With r2SCAN, we obtain for MgO₆RhY₂ (#14) a largest sphere-integrated spin magnetic moment of 0.50 μB and a min E(other magnetic orders) − min E(altermagnetic orders) of -6.6 meV per magnetic atom.